Task: estimate the SevenNet-l3i5 (machine-learned potential) result for CaGaAsO (space group P63mc) (remark: without LO-TO splitting).
Answer: highest zone-center phonon 500 cm⁻¹

Q: What does PET-OMat-S (machine-learned potential) give for SrMg2La (space group Fm-3m) (remark: without LO-TO splitting)?
A: The highest zone-center phonon is 181 cm⁻¹.

Q: What does PBEsol give for GaBPAs (space group R3m) (biaxially strained by +2.4% in the (0001) plane) (remark: without LO-TO splitting)?
A: The highest zone-center phonon is 709 cm⁻¹.

Q: What does PET-OMat-S (machine-learned potential) give for intermetallic Co4Pt5Cd (space group P4/mmm) (remark: without LO-TO splitting)?
A: The highest zone-center phonon is 232 cm⁻¹.

Task: estimate the MACE-MPA-0 (machine-learned potential) result for Sr2MgAsPO8 (space group R3m) (remark: without LO-TO splitting).
Answer: highest zone-center phonon 1050 cm⁻¹

Q: What does PET-MAD-S 1.6 (machine-learned potential) give for hafnium aluminum tantalum carbide (HfAl2Ta6C6) (space group Immm) (remark: without LO-TO splitting)?
A: The highest zone-center phonon is 741 cm⁻¹.

Task: estimate the SevenNet-0 (machine-learned potential) result for barium calcium titanium selenide (BaCaTiSe4) (space group P21/m) (remark: without LO-TO splitting).
Answer: highest zone-center phonon 354 cm⁻¹

Task: estimate the HSE06+D3 result for SnClF3 (space group Cmcm) (under 4 GPa pressure) (remark: without LO-TO splitting).
Answer: highest zone-center phonon 692 cm⁻¹

Q: What does MACE-MPA-0 (machine-learned potential) give for Ti2N2O (space group P-3m1) (remark: without LO-TO splitting)?
A: The highest zone-center phonon is 598 cm⁻¹.

Task: estimate the MACE-MPA-0 (machine-learned potential) result for Ti4AuAsC2 (space group P-6m2) (remark: without LO-TO splitting).
Answer: highest zone-center phonon 493 cm⁻¹

Q: What does PBEsol give for anti-CdCl2-type cesium oxide (remark: without LO-TO splitting)?
A: The highest zone-center phonon is 287 cm⁻¹.

Q: What does PET-OMat-S (machine-learned potential) give for Zr4RuCo (space group I422) (remark: without LO-TO splitting)?
A: The highest zone-center phonon is 199 cm⁻¹.

Q: What does PBEsol+D3(BJ) give for strontium phosphide (SrP6) (space group Fddd) (remark: without LO-TO splitting)?
A: The highest zone-center phonon is 422 cm⁻¹.

Task: estimate the SevenNet-l3i5 (machine-learned potential) result for Pb2Ti3O8 (space group C2/m) (remark: without LO-TO splitting).
Answer: highest zone-center phonon 639 cm⁻¹

Q: What does MACE-MPA-0 (machine-learned potential) give for strontium lead oxide (SrPbO2) (space group P-3m1) (remark: without LO-TO splitting)?
A: The highest zone-center phonon is 432 cm⁻¹.

Task: estimate the PET-OMAD-S (machine-learned potential) result for barium lutetium tungsten oxide (Ba2LuWO6) (space group Fm-3m) (remark: without LO-TO splitting).
Answer: highest zone-center phonon 752 cm⁻¹